bare TiC(100) versus amorphous SiO2 with 4.1 OH per nm², initial uptake of tetrakis(ethylmethylamido)hafnium with no inhibitor, P_prec = 10 Pa / transition-state theory on optB88-vdW//r²SCAN+rVV10 (no better than guessing on published processes) (remark: r2SCAN+rVV10 missed its lab check on sticking probabilities; first steps on ideal surfaces, not a film's selectivity; one patch of a glass that a learned potential made; the slab has a lower form; this approach missed its lab check on selectivity; uptake on SiO2 may be too high; uptake on TiC(100) may be too high) / log10 of the uptake rate on TiC(100) over that on SiO2 (150 °C) 0.0